According to r2SCAN+rVV10, Pt2MgSc (#123) has a density of 11.61 g/cm3, a signed distance to the hull of all other phases (positive above) of -18 meV per atom, a cohesive energy per atom of 5.68 eV per atom and a DOS(EF) of 0.32 per eV per atom.

At the DFT (PBEsol) level, Zn4B6O13 (#217) shows a density of 4.27 g/cm3 and a signed distance to the hull of all other phases (positive above) of -50 meV per atom.

According to HSEsol, Sn5TeS4 (#36) has a magnetic moment per atom of 0.00 Bohr magnetons per atom.

According to r2SCANh, Te3Se3 (#146) has a volume per atom of 33.4 A^3/atom.

According to DFT (r2SCAN), HfAl2Ba3O8 (#164) has a magnetic moment per atom of 0.00 Bohr magnetons per atom.

According to DFT (r2SCAN), Ag3Mg (#123) (spin-orbit: if heavy) has a lowest principal value of ρe-ph at 300 K from r2SCAN with any correction for spin-orbit interaction of 3.44 uOhm cm, a resistivity anisotropy ρ_max/ρ_min (r2SCAN, with any spin-orbit correction) of 1.08, a phonon-limited resistivity at 77 K from the Ziman formula (r2SCAN, including any spin-orbit correction) of 0.65 uOhm cm, a d ln ρe-ph/dT at T = 300 K (r2SCAN, SOC-corrected where applicable) of 0.353 % per K, an electron mean free time in the Drude model at 300 K of 20.4 fs and a r2SCAN plasma frequency of 8.24 eV.

At the DFT (PBEsol) level, the (01-18) surface of Ta3CN (R3m) shows a γ_surf of 2.33 J/m2.

At the r2SCAN+U level, Cr4Ti5GeO18 (P-1) shows a volume per atom of 10.2 A^3/atom.